Q: What does r²SCAN give for HfScIr2 (P42/mmc) (+1.2% uniaxial strain along [100])?
A: The volume is 17 Å³/atom.

Q: What does SevenNet-0 (machine-learned potential) give for orthorhombic TiTa4 (Fmmm)?
A: The volume is 18 Å³/atom.